Computed values

With PET-OMAD-S (machine-learned potential), we obtain for Hf₂AuC (No. 160) a shear modulus (Hill average) of 60.84 GPa, a Young's modulus (Hill average) of 161.3 GPa, an elastic constant C11 of 235.9 GPa, an elastic constant C12 of 103.4 GPa, an elastic constant C13 of 113.6 GPa and an elastic constant C33 of 258.7 GPa.

Calculations on CoNiCu (P4mm) with EAM (force field) yield a shear modulus (Hill average) of 70.50 GPa, a Young's modulus (Hill average) of 184.1 GPa, an elastic constant C11 of 281.8 GPa, an elastic constant C12 of 66.02 GPa, an elastic constant C13 of 130.3 GPa and an elastic constant C33 of 204.0 GPa.

With PET-MAD-S 1.6 (machine-learned potential), we obtain for RhCu₂Al₂ (No. 156) a shear modulus (Hill average) of 52.40 GPa, a Young's modulus (Hill average) of 139.0 GPa, an elastic constant C11 of 198.1 GPa, an elastic constant C12 of 113.7 GPa, an elastic constant C13 of 75.75 GPa and an elastic constant C33 of 274.1 GPa.

With PET-OMat-S (machine-learned potential), we obtain for NbRhAu (No. 107) (remark: doubtful: the cell is unstable against strain in DFT) a shear modulus (Hill average) of 47.27 GPa, a Young's modulus (Hill average) of 130.6 GPa, an elastic constant C11 of 226.2 GPa, an elastic constant C12 of 215.1 GPa, an elastic constant C13 of 126.2 GPa and an elastic constant C33 of 263.8 GPa.

Calculations on HfMoN₂ (No. 174) with PET-OMAD-S (machine-learned potential) yield a shear modulus (Hill average) of 138.8 GPa, a Young's modulus (Hill average) of 355.9 GPa, an elastic constant C11 of 428.7 GPa, an elastic constant C12 of 223.0 GPa, an elastic constant C13 of 145.5 GPa and an elastic constant C33 of 566.1 GPa.

Calculations on Rb₃NaAuICl₂ (No. 6) with PBEsol yield a shear modulus (Hill average) of 6.65 GPa, a Young's modulus (Hill average) of 17.32 GPa, a Poisson's ratio (Hill average) of 0.303, a longitudinal speed of sound in a polycrystal of 2.454 km/s and a transverse speed of sound in a polycrystal of 1.306 km/s.

Calculations on Ba₄PI₂Br₃ (No. 8) with PBEsol yield a shear modulus (Hill average) of 8.65 GPa, a Young's modulus (Hill average) of 22.05 GPa, a highest zone-centre vibration of the computed cell of 196.1 cm⁻¹, a Poisson's ratio (Hill average) of 0.274, a longitudinal speed of sound in a polycrystal of 2.530 km/s and a transverse speed of sound in a polycrystal of 1.411 km/s.

Calculations on SrCaAu2P2 (P-3m1) with PET-MAD-S 1.6 (machine-learned potential) yield a shear modulus (Hill average) of 39.40 GPa, a Young's modulus (Hill average) of 98.91 GPa, an elastic constant C11 of 152.5 GPa, an elastic constant C12 of 52.56 GPa, an elastic constant C13 of 34.45 GPa and an elastic constant C33 of 87.06 GPa.